crystal & case & theory & remark & a_iso(¹⁷O) [MHz] & anisotropic part b of the ¹⁷O hyperfine interaction (A∥ = a_iso + 2b) [MHz] & ¹⁷O quadrupolar coupling constant C_Q [MHz] & N↑ − N↓ in the atom's Voronoi cell [electrons] \\
\hline
corundum (Al₂O₃) & N_O–Zr_Al pair, charge +1, spin 1/2, about C1 symmetry, nucleus: O with 4 Al at 1.86 to 1.98 Å, 2.66 Å from the atom with the most spin & PBEsol on HSE06 geometries & - & -2.80 & -5.61 & 2.11 & 0.032 \\
ferroelectric orthorhombic HfO₂ & Mg_Hf–Si_Hf pair, charge -1, spin 1/2, about C1 symmetry, nucleus: O with 1 Si at 1.75 Å and 1 Hf at 2.44 Å, with the most spin & DD-PBE0 on HSE06 geometries & this charge is never the stable one; the electron may be partly the host's own & -46.2 & -114 & -11.0 & 0.722 \\